First-principles data

## clean monoclinic HfO2(-111) surface, one impact of a neutral 15 eV Ar atom, incident along the normal, aimed at a point 0.1 Å from the middle of the widest gap between the top atoms, on a line that passes 0.30 Å from O 2.0 Å below the top and 1.78 Å from Hf 1.5 Å below the top, slab at 0 K, depths below the host's highest atom, negative above it
r2SCAN molecular dynamics results
remark: one trajectory, not a mean
depth of the projectile (at 1.3 fs): -2.59 Å
depth of the projectile (at 8.9 fs): -1.94 Å
depth of the projectile (at 16.6 fs): -1.29 Å
depth of the projectile (at 24.4 fs): -0.64 Å
depth of the projectile (at 33 fs): 0.00 Å
depth of the projectile (at 42.1 fs): 0.47 Å

## clean Pt(111), one impact of a neutral 6.8 eV Xe atom, θi = 30° from the normal, impact parameters b1 = 1.24 Å and b2 = 1.32 Å (both top-layer Pt), Ts = 0 K, depth = 0 at the topmost host atom, negative above
r2SCAN molecular dynamics results
remark: one trajectory, not a mean
depth of the projectile (at 122.3 fs): -2.02 Å
depth of the projectile (at 152.3 fs): -2.27 Å
depth of the projectile (at 210.4 fs): -2.94 Å
depth of the projectile (at 239.1 fs): -3.30 Å
depth of the projectile (at 267.8 fs): -3.66 Å
depth of the projectile (at 325.5 fs): -4.36 Å

## clean W(100), one impact of a neutral 15 eV He atom, 0° off-normal, 0 K slab, initial line of flight 0.53 Å from W in the top layer and 1.73 Å from W at z = 1.5 Å, depth z positive into the slab from the outermost host atom
r2SCAN molecular dynamics results
remark: one trajectory, not a mean
depth of the projectile (at 14.3 fs): -1.18 Å
depth of the projectile (at 16.9 fs): -1.51 Å
depth of the projectile (at 22 fs): -2.20 Å
depth of the projectile (at 24.5 fs): -2.56 Å
depth of the projectile (at 27 fs): -2.92 Å
depth of the projectile (at 32 fs): -3.64 Å

## NH2/NH-terminated amorphous Si3N4 after structural rearrangement, one impact of a neutral 50 eV Ar atom, perpendicular impact on a slab at 0 K, lateral offsets of 1.12 Å from N lying 4.2 Å below the uppermost host atom and 0.41 Å from Si lying 5.2 Å below it, depth negative above that atom
r2SCAN molecular dynamics results
remark: one trajectory, not a mean; a learned potential made the glass
depth of the projectile (at 380.1 fs): -0.84 Å

## clean Mo(110), one impact of a neutral 25 eV Ar atom, launched straight down at a 0 K slab, toward a spot 0.1 Å from the middle of the widest space between top atoms, on a line 1.56 Å from one top Mo and 1.72 Å from a second, depths counted down from the highest host atom, negative values lying above it
r2SCAN molecular dynamics results
remark: one trajectory, not a mean
depth of the projectile (at 1.2 fs): -3.92 Å
depth of the projectile (at 7.1 fs): -3.27 Å
depth of the projectile (at 13 fs): -2.62 Å
depth of the projectile (at 19 fs): -1.97 Å
depth of the projectile (at 25.3 fs): -1.33 Å
depth of the projectile (at 32.8 fs): -0.70 Å

## Cl-Si(100)(2×1) with one Si-Cl bond on each dimer atom, one impact of a neutral 35 eV Ar atom, incident along the normal, on a line that passes 1.91 Å from Si 1.2 Å below the top and 0.14 Å from Si 2.5 Å below the top, slab at 0 K, at the moment of the greatest force on the projectile
r2SCAN molecular dynamics results
remark: the slab is thin for this impact; one trajectory, not a mean
depth of the projectile (below the host's highest atom, negative above it): 1.24 Å

## (0001) plane of graphite, one impact of a neutral 48 eV Ar atom, incident along the normal, aimed at a point 0.1 Å from the highest C atom, on a line that passes 0.10 Å from C at the top and 1.36 Å from C at the top, slab at 0 K, depths below the host's highest atom, negative above it
r2SCAN molecular dynamics results
remark: one trajectory, not a mean
depth of the projectile (at 0.9 fs): -3.42 Å
depth of the projectile (at 5.1 fs): -2.77 Å
depth of the projectile (at 9.4 fs): -2.12 Å
depth of the projectile (at 14 fs): -1.48 Å
depth of the projectile (at 18.3 fs): -0.98 Å
depth of the projectile (at 20.5 fs): -0.80 Å

## clean Ru(0001), one impact of a neutral 5 eV F atom, arriving at 90° to the surface plane, directed at a point 0.1 Å from the highest ruthenium atom, line of approach 0.10 Å from top Ru and 1.48 Å from Ru 2.0 Å down from the top, target at 0 K, depths beneath the host's outermost atom, negative toward the vacuum
r2SCAN molecular dynamics results
remark: one trajectory, not a mean
depth of the projectile (at 1.1 fs): -2.96 Å
depth of the projectile (at 8.3 fs): -2.33 Å
depth of the projectile (at 15 fs): -1.70 Å
depth of the projectile (at 20.7 fs): -1.37 Å
depth of the projectile (at 27.4 fs): -1.70 Å
depth of the projectile (at 36.7 fs): -2.32 Å

## clean Cu(111), one impact of a neutral 35 eV Ar atom, arriving at 90° to the surface plane, directed at a point 0.1 Å from the highest copper atom, line of approach 0.10 Å from top Cu and 1.36 Å from Cu 2.1 Å down from the top, target at 0 K, depths beneath the host's outermost atom, negative toward the vacuum
r2SCAN molecular dynamics results
remark: one trajectory, not a mean
depth of the projectile (at 38.2 fs): -1.49 Å
depth of the projectile (at 54.9 fs): -2.16 Å
depth of the projectile (at 69.2 fs): -2.77 Å
depth of the projectile (at 83.9 fs): -3.39 Å
depth of the projectile (at 98.6 fs): -4.01 Å

## amorphous SiO2 slab bearing 1.4 free OH groups per square nanometer, one impact of a neutral 5 eV H atom, incident along the normal, aimed at a point 0.1 Å from the highest Si atom, on a line that passes 1.28 Å from O at the top and 1.96 Å from H 0.1 Å above the top, slab at 0 K, depths below the host's highest atom, negative above it
r2SCAN molecular dynamics results
remark: one trajectory, not a mean; a learned potential made the glass
depth of the projectile (at 13 fs): -0.73 Å
depth of the projectile (at 15.2 fs): -1.26 Å
depth of the projectile (at 17.3 fs): -1.80 Å

## clean Si0.5Ge0.5(100) p(2x2) slab with tilted dimers, one impact of a neutral 25 eV Ar atom, 0° off-normal, 0 K slab, initial line of flight 0.80 Å from Ge in the top layer and 1.81 Å from Ge at z = 1.5 Å, depth z positive into the slab from the outermost host atom
r2SCAN molecular dynamics results
remark: one trajectory, not a mean
depth of the projectile (at 35.9 fs): -0.79 Å
depth of the projectile (at 45.7 fs): -0.58 Å
depth of the projectile (at 74.6 fs): -0.14 Å
depth of the projectile (at 116 fs): -1.05 Å
depth of the projectile (at 143.8 fs): -2.21 Å
depth of the projectile (at 184.7 fs): -3.98 Å

## monolayer MoS2, one impact of a neutral 25 eV Xe atom, target at 0 K, bombarded at normal incidence, line of incidence 1.44 and 1.89 Å from two S atoms in the top surface plane, depth zero at the highest host atom, negative on the vacuum side
r2SCAN molecular dynamics results
remark: one trajectory, not a mean
depth of the projectile (at 65.5 fs): -0.56 Å
depth of the projectile (at 108 fs): -0.10 Å
depth of the projectile (at 184.4 fs): -0.98 Å
depth of the projectile (at 205.6 fs): -1.56 Å
depth of the projectile (at 226.4 fs): -2.20 Å
depth of the projectile (at 265.9 fs): -3.48 Å